Calculated properties

crystal, space group, functional, V/N [Å³/atom]
Ho₃Pt₄Al₄, Immm, DFT (PBE), 19